DFT results

We ran HSE on CrB-type vanadium monoboride (biaxial ε_∥ = +2.4%, (100) plane) and found that its density of states N(E) averaged over approximately E_F ± 0.2 eV is 0.226 states/eV per atom, its mean Fermi velocity ⟨v_F⟩ is 4.937 10⁵ m/s, its strain energy per atom is 21.15 meV/atom and its ⟨σ_∥⟩ (tension positive) is 15.47 GPa.
When V2Ru3Zn (space group P4/mmm) is calculated with r²SCAN, the density of states N(E) averaged over approximately E_F ± 0.2 eV is 0.625 states/eV per atom.
We ran r²SCAN+SOC on HfTaNbC2 (space group Imm2) and found that its density of states N(E) averaged over approximately E_F ± 0.2 eV is 0.282 states/eV per atom.
When A15 trivanadium silicide (-2% uniaxial deformation along [110]) is calculated with r²SCAN+D3(BJ)-ATM, the density of states N(E) averaged over approximately E_F ± 0.2 eV is 1.296 states/eV per atom, the strain energy per atom is 0.710 meV/atom and the uniaxial stress σ (positive in tension) is -2.352 GPa.
We ran GGA-PBEsol on ZrPd2Zn3 (space group P4mm) and found that its density of states N(E) averaged over approximately E_F ± 0.2 eV is 0.609 states/eV per atom.
We ran HISS on Hf2PdIn (space group P4/mmm) (on the lattice of Hf2CuIn) and found that its density of states N(E) averaged over approximately E_F ± 0.2 eV is 0.763 states/eV per atom and its mean Fermi velocity ⟨v_F⟩ is 3.972 10⁵ m/s.
We ran HSE on Ti3Pt4 (space group I4/mmm) (+0.8% uniaxial deformation along [100]) and found that its density of states N(E) averaged over approximately E_F ± 0.2 eV is 0.491 states/eV per atom, its strain energy per atom is 0.369 meV/atom and its uniaxial stress σ (positive in tension) is 0.938 GPa.
When InAl2NSb2 (space group Cm) is calculated with revTPSS, the density of states N(E) averaged over approximately E_F ± 0.2 eV is 0.266 states/eV per atom.
We ran r²SCAN on AgSF6 (space group Fm-3m) and found that its density of states N(E) averaged over approximately E_F ± 0.2 eV is 0.189 states/eV per atom.
When Pt3Rh (space group Cmmm) is calculated with r²SCAN-L, the density of states N(E) averaged over approximately E_F ± 0.2 eV is 1.938 states/eV per atom and the mean Fermi velocity ⟨v_F⟩ is 3.137 10⁵ m/s.
When TiAu2 (space group I4/mmm) (ε_biax = +2.4% in the (100) plane, all other strains zero) is calculated with r²SCAN+D3(BJ), the density of states N(E) averaged over approximately E_F ± 0.2 eV is 0.477 states/eV per atom, the mean Fermi velocity ⟨v_F⟩ is 3.426 10⁵ m/s, the spin polarization near E_F is 41.20 % and the max. atomic spin moment m_s is 0.554 μ_B.
When MgCdPd3Si (space group R3m) is calculated with GGA-PBEsol, the density of states N(E) averaged over approximately E_F ± 0.2 eV is 0.209 states/eV per atom, the VRH shear modulus G is 59.22 GPa, the modulus of elasticity (Hill average) is 155.9 GPa, the elastic constant C11 is 222.2 GPa, the elastic constant C12 is 95.89 GPa and the elastic constant C13 is 92.39 GPa.
When InGa4N3As2 (space group R3m) is calculated with LDA, the density of states N(E) averaged over approximately E_F ± 0.2 eV is 0.119 states/eV per atom.
When Zr3Rh2In3 (space group P-62m) is calculated with TM, the density of states N(E) averaged over approximately E_F ± 0.2 eV is 0.445 states/eV per atom.
We ran GGA-PBEsol on ScAsTe (space group P4/nmm) and found that its density of states N(E) averaged over approximately E_F ± 0.2 eV is 0.346 states/eV per atom, its VRH shear modulus G is 44.57 GPa, its modulus of elasticity (Hill average) is 112.7 GPa, its elastic constant C11 is 146.4 GPa, its elastic constant C12 is 70.04 GPa and its elastic constant C13 is 44.34 GPa.
When Lu2TiNbGe2 (space group P-4m2) is calculated with HSE, the density of states N(E) averaged over approximately E_F ± 0.2 eV is 0.481 states/eV per atom, the VRH shear modulus G is 66.88 GPa, the modulus of elasticity (Hill average) is 166.0 GPa, the elastic constant C11 is 165.6 GPa, the elastic constant C12 is 94.13 GPa and the elastic constant C13 is 58.00 GPa.
We ran LDA on gallium telluride (GaTe) (space group R-3m) (+1.5% uniaxial deformation along [11-20]) and found that its density of states N(E) averaged over approximately E_F ± 0.2 eV is 0.034 states/eV per atom, its strain energy per atom is 1.377 meV/atom and its uniaxial stress σ (positive in tension) is 0.964 GPa.
We ran optB88-vdW on Ti2AlN (space group P63/mmc) (+1.12% shear strain between [0001] and [11-20]) and found that its density of states N(E) averaged over approximately E_F ± 0.2 eV is 0.477 states/eV per atom, its strain energy per atom is 0.655 meV/atom and its stress in shear is 1.425 GPa.
When AuPt (space group P-6m2) is calculated with GGA-PBEsol, the density of states N(E) averaged over approximately E_F ± 0.2 eV is 1.333 states/eV per atom and the mean Fermi velocity ⟨v_F⟩ is 2.990 10⁵ m/s.
We ran GGA-PBEsol on BaAgO2 (space group Cmmm) (on the lattice of SrAgO2) and found that its density of states N(E) averaged over approximately E_F ± 0.2 eV is 0.390 states/eV per atom.
We ran WC on Cu2AuSn2 (space group P3m1) and found that its density of states N(E) averaged over approximately E_F ± 0.2 eV is 0.385 states/eV per atom.
We ran r²SCAN-L on Zr2N2Te (space group P6_3/mmc) (pressure: 15 GPa) and found that its density of states N(E) averaged over approximately E_F ± 0.2 eV is 0.061 states/eV per atom.
When MoPt2-type VPt2 (space group Immm) is calculated with r²SCAN+rVV10, the density of states N(E) averaged over approximately E_F ± 0.2 eV is 0.642 states/eV per atom and the mean Fermi velocity ⟨v_F⟩ is 4.947 10⁵ m/s.
We ran r²SCAN on MoNi3 (space group Pmmm) and found that its density of states N(E) averaged over approximately E_F ± 0.2 eV is 0.983 states/eV per atom, its mean Fermi velocity ⟨v_F⟩ is 3.052 10⁵ m/s, its isotropically averaged Drude plasma energy is 5.381 eV, its direction-averaged ρλ is 7.312 10⁻¹⁶ Ω m² and its total energy with respect to the I4/mmm structure is 64.63 meV/atom.
When CaCd3 (space group Pm-3m) is calculated with GGA-PBEsol, the density of states N(E) averaged over approximately E_F ± 0.2 eV is 0.570 states/eV per atom, the mean Fermi velocity ⟨v_F⟩ is 8.010 10⁵ m/s, the isotropically averaged Drude plasma energy is 7.491 eV and the direction-averaged ρλ is 8.754 10⁻¹⁶ Ω m².
We ran LDA on LaCuAs2 (space group R-3m) (constrained to the LaIrAs2 lattice) and found that its density of states N(E) averaged over approximately E_F ± 0.2 eV is 0.896 states/eV per atom and its mean Fermi velocity ⟨v_F⟩ is 4.570 10⁵ m/s.
When Ag3AsSe4 (space group P-43m) is calculated with LDA+SOC, the density of states N(E) averaged over approximately E_F ± 0.2 eV is 0.438 states/eV per atom.
We ran vdW-DF3-opt2 on NbW2Pd3 (space group P4/mmm) and found that its density of states N(E) averaged over approximately E_F ± 0.2 eV is 0.680 states/eV per atom.
When Nb5WC3 (space group P3m1) is calculated with r²SCAN (remark: doubtful), the density of states N(E) averaged over approximately E_F ± 0.2 eV is 0.366 states/eV per atom.
We ran LDA on Hf2ZnGa (space group P4/mmm) and found that its density of states N(E) averaged over approximately E_F ± 0.2 eV is 0.736 states/eV per atom and its mean Fermi velocity ⟨v_F⟩ is 3.643 10⁵ m/s.
We ran r²SCAN on NbW3CN3 (space group Pmm2) and found that its density of states N(E) averaged over approximately E_F ± 0.2 eV is 0.381 states/eV per atom.
We ran r²SCAN on Ti2Si3 (space group Fdd2) and found that its density of states N(E) averaged over approximately E_F ± 0.2 eV is 0.555 states/eV per atom.